Computed values

Zr₃InB [Pm-3m], neutral Zr vacancy defect, 35-atom supercell
functional: BEEF-vdW
density of states within about 0.4 eV of the Fermi level: 0.614 states/eV per atom